DFT results

crystal  space group  theory  volume [Å³/atom]
ZnMgSe2  P-6m2  PET-MAD-S 1.6 (machine-learned potential)  23.4